{"compound": "the reaction Ru(Me-amd)2(CO)2* → Ru(CH3NC(CH3)NCH2)(Me-amd)(CO)2* + H* on Ru(10-15) precovered with 5.9 CO per nm²", "system": "1.69 nm² cell, Me-amd: N,N'-dimethylacetamidinate", "method": "harmonic transition-state theory on optB88-vdW//rev-vdW-DF2", "remark": "the same calculation in rev-vdW-DF2 missed its lab check on clean surfaces' barriers; may be too fast, as any rise to the separated fragments isn't counted", "lg(k_fwd/s⁻¹) at 200 °C": 5.8, "lg(k_fwd/s⁻¹) at 300 °C": 7.2, "lg(k_fwd/s⁻¹) at 400 °C": 8.2}